First-principles data

GGA-PBEsol gives the Σ33 (441)[1$\bar{1}$0] symmetric tilt grain boundary in CsCl-type NiAl (remark: not checked against measurements) a W$_{sep}$ of 2.74 J/m².

RPBE gives the (011) twin boundary in C54 TiSi2 (with a the shortest axis and c the longest) (remark: not checked against measurements) a W$_{sep}$ of 3.20 J/m².

r²SCAN gives the Σ59 (553)[1-10] symmetric tilt grain boundary in CsCl-type RhAl (remark: not checked against measurements) a W$_{sep}$ of 3.16 J/m².

RPBE predicts that the Σ55 (756)[11-2] symmetric tilt grain boundary in bcc Mo (remark: not checked against measurements) has a W$_{sep}$ of 3.82 J/m².

RPBE gives the Σ3 (111)[1-10] symmetric tilt grain boundary in rock-salt TaC (remark: not checked against measurements) a W$_{sep}$ of 7.36 J/m².

GGA-PBEsol predicts that the MnP-type NiSi(010) / 7 F atoms per nm² / MnP-type NiSi(010) junction (listed from the bottom up, close-packed rows parallel) (remark: the same calculation in r2SCAN missed its lab check; an idealized interface; a lower structure may exist) has a W$_{sep}$,min of 1.29 J/m².

r²SCAN gives the rock-salt MgO Σ3 (441)/(225)[1$\bar{1}$0] asymmetric tilt grain boundary (remark: not checked against measurements) a W$_{sep}$ of 3.85 J/m².

RPBE gives the β-Sn (212) twin boundary (remark: not checked against measurements; may depend on the cell's size; the boundary is a wide layer) a W$_{sep}$ of 0.47 J/m².

GGA-PBEsol gives the C11b MoSi2(110) / 2.8 N atoms per nm² / C11b MoSi2(110) junction (listed from the bottom up, close-packed rows parallel) (remark: the same calculation in r2SCAN missed its lab check; an idealized interface) a W$_{sep}$,min of 3.12 J/m².

r²SCAN predicts that the fcc Cu Σ29(730)/[001] symmetric tilt boundary (remark: not checked against measurements) has a W$_{sep}$ of 2.79 J/m².

r²SCAN predicts that the Σ13 (0001) twist grain boundary in hcp Ru (remark: not checked against measurements) has a W$_{sep}$ of 4.53 J/m².

r²SCAN gives the Σ51 (551)[1-10] symmetric tilt grain boundary in rock-salt TiC (remark: not checked against measurements) a W$_{sep}$ of 5.48 J/m².

RPBE gives the Σ5 (210)[001] symmetric tilt grain boundary in CsCl-type RuAl (remark: not checked against measurements) a W$_{sep}$ of 3.23 J/m².

GGA-PBEsol gives the Σ65 (970)[001] symmetric tilt grain boundary in bcc W (remark: not checked against measurements) a W$_{sep}$ of 5.66 J/m².

GGA-PBEsol gives the Σ3 (774)/(558)[1-10] asymmetric tilt grain boundary in bcc Ta (remark: not checked against measurements; may depend on the cell's size) a W$_{sep}$ of 4.62 J/m².

r²SCAN predicts that the Σ53 (6-41)[11-2] symmetric tilt grain boundary in diamond-cubic Si (remark: not checked against measurements; may depend on the cell's size) has a W$_{sep}$ of 2.87 J/m².

RPBE gives the bcc Mo(110) / 7.1 C atoms per nm² / bcc W(110) junction (listed from the bottom up, strained by up to 0.3%, close-packed rows parallel) (remark: the same calculation in r2SCAN missed its lab check; an idealized interface; a lower structure may exist) a W$_{sep}$,min of 4.46 J/m².

r²SCAN predicts that the Σ3 (110)/(114)[1-10] asymmetric tilt grain boundary in fluorite CoSi2 (remark: not checked against measurements; may include another fault beside the boundary; a lower structure may exist; may not be converged; may depend on the cell's size) has a W$_{sep}$ of 3.08 J/m².

GGA-PBEsol predicts that the [001] symmetric tilt boundary Σ17(410) in Ag (fcc) (remark: not checked against measurements) has a W$_{sep}$ of 1.73 J/m².

GGA-PBEsol predicts that the Ir/Ir via interface, fcc (111) on both sides, with 3.5 B atoms/nm² at the interface (listed from the bottom up, close-packed rows parallel, the two leads aligned) (remark: the same calculation in r2SCAN missed its lab check; an idealized interface) has a W$_{sep}$,min of 5.12 J/m².

RPBE gives the (20$\bar{2}$3) twin boundary of WC (WC structure) (remark: not checked against measurements) a W$_{sep}$ of 4.77 J/m².

r²SCAN predicts that the (10-11) twin boundary in corundum Al2O3 (remark: not checked against measurements; a lower structure may exist; the cut leaves faces that lie above the crystal's plain ones) has a W$_{sep}$ of 3.86 J/m².

HSE predicts that the (112) twin boundary in monoclinic HfO2 (remark: not checked against measurements; a lower structure may exist) has a W$_{sep}$ of 2.01 J/m².

r²SCAN predicts that hcp Hf (22$\bar{4}$5)[1$\bar{1}$00] symmetric tilt grain boundary (remark: not checked against measurements; may depend on the cell's size; the boundary is a wide layer) has a W$_{sep}$ of 3.47 J/m².